Calculated properties

compound & symmetry & case & method & remark & energy of formation [eV] \\
\hline
triclinic TiFe3Bi3PbO12 & P1, no. 1 & neutral lead antisite on the bismuth site (Pb_Bi) (site 2 of 3), 40-atom supercell, elemental reference states & r2SCAN+rVV10 & not the ground state & 0.6 \\
MnPt3Sb8 & R-3 & neutral H interstitial, 24-atom cell, from the pure elements & DFT (PBEsol) & not the ground state & -0.1 \\
Rb4PbBr6 & R-3c & neutral Br vacancy, 44-atom cell, from the pure elements & r2SCAN+rVV10 & doubtful: it includes the strain energy of another functional's geometry & 3.6 \\
monoclinic Ni2HfSi3 & C2/m, no. 12 & neutral hafnium self-interstitial (Hf_i), 48-atom supercell, elemental reference states & hybrid DFT (HSE06) & doubtful: it includes the strain energy of another functional's geometry & 3.8 \\
AgCu2SbS4 & I-42m & neutral Cu interstitial, 32-atom cell, from the pure elements & SG4 & doubtful: it includes the strain energy of another functional's geometry & 0.6 \\
cubic InTi3 & Fm-3m, no. 225 & neutral titanium antisite on the indium site (Ti_In), 32-atom supercell, Ti-rich conditions & BEEF-vdW & doubtful: it includes the strain energy of another functional's geometry & 0.3 \\
orthorhombic Hf5Sb3 & Fmmm, no. 69 & neutral missing hafnium atom (v_Hf) (11-fold site), 32-atom supercell, Hf-rich conditions & DFT (r2SCAN) & - & 2.1 \\
monoclinic VW3S7Se & Pm, no. 6 & neutral missing sulfur atom (Va_S) (site 3 of 7), 24-atom supercell, elemental reference states & r2SCAN+D3(BJ) & - & 3.4 \\
tetragonal In4Y3Sr & P4/mmm, no. 123 & neutral yttrium antisite on the strontium site (Y_Sr), 32-atom supercell, elemental reference states & DFT (PBEsol) & - & -0.4 \\
triclinic Nb2TiAs & P1, no. 1 & neutral missing niobium atom (v_Nb) (14-fold site), 32-atom supercell, elemental reference states & mBEEF & doubtful: it includes the strain energy of another functional's geometry & 3.1 \\
La3Pt4Zn4 & C2/m & neutral La interstitial, 33-atom cell, from the pure elements & DFT (PBEsol) & - & 1.6 \\
cubic AlIrNbLi & F-43m, no. 216 & neutral missing lithium atom (v_Li), 32-atom supercell, elemental reference states & DFT (r2SCAN) & doubtful & 0.9 \\